DFT results

When In2NSb [Pmc2_1] is calculated with PBEsol+D3(BJ), the average DOS within approximately ±0.2 eV of the Fermi level is 0.241 states/eV per atom. When InCdVBr6 [P312] is calculated with DFT-PBEsol, the average DOS within approximately ±0.2 eV of the Fermi level is 0.647 states/eV per atom, the spin polarisation of the electronic states near the Fermi level is 99.86 %, the Hill-averaged shear modulus GH is 7.14 GPa, the Hill-averaged Young's modulus is 18.89 GPa, the stiffness matrix element C11 is 39.51 GPa and the stiffness matrix element C12 is 22.13 GPa.